- tetragonal In2BP2As (space group I-4m2): PBE DOS near EF (about ±0.4 eV) 0.092 states/eV per atom
- monoclinic Mg2ZnCd5O8 (space group Pm): PBEsol mixing enthalpy with respect to Pm MgZn3O4 and Pm MgCd3O4 6.857 meV atom⁻¹
- BiSb3O4Br4, tin on the antimony site (site 2 of 2) in a sheet, substitution level 1/6: LDA net spin magnetisation per cell 0.983 μB, largest atomic spin magnetic moment 0.244 μB
- hexagonal WS2 (tungsten disulfide) (space group P63/mmc), free-standing 2D crystal, 1 monolayer: PBE+D3(BJ) direction-averaged hole mass mh (harmonic mean) 0.416 m_e
- Si2CGe (space group Pm), neutral C vacancy (next to 3 Ge and 1 Si), 32-atom cell, from the pure elements: PET-OMAD-S (machine-learned potential) ΔEf -0.1 eV
- monoclinic Na4ZrCO6(100) (space group C2), 4.7 Å thick film: PBE0@PBE calculated min. direct gap 4.894 eV
- BN, neutral N vacancy in a sheet, 32-atom cell: HSE06@PBE electron affinity (EA) 2.1 eV
- ScInN2, (110) film, about 9 Å thick ({100} on the underlying cubic axes), with Ga for the outermost Sc: PBEsol (remark: doubtful) workfunction 4.6 eV